Calculations on ZrMo$_3$Te$_8$ (Pm) with rVV10 yield a density of electronic states g(E) within roughly 0.4 eV on either side of the Fermi level of 0.529 states/eV per atom.

With DFT (PBE), we obtain for K2NiF4-type Sr$_2$FeO$_4$ a calculated energy gap of 0.00 eV.